At the ωB97X-D3(BJ) level, gaseous BMe2(OtBu)⁺ (doublet, cation of: (tert-butoxy)dimethylborane) shows a shortest B-C distance (center to ligand) of 1.614 Å, a longest B-C distance (center to ligand) of 1.701 Å, a B-O distance of 1.271 Å, a C-B-C angle of 109 degrees, a smallest C-B-O angle of 122 degrees and a largest C-B-O angle of 129 degrees. At the ωB97X-D3(BJ) level, gaseous B(vinyl)3⁺ (doublet, cation of: trivinylborane) shows a shortest B-C distance (center to ligand) of 1.507 Å, a longest B-C distance (center to ligand) of 1.559 Å, a smallest C-B-C angle of 87 degrees and a largest C-B-C angle of 137 degrees.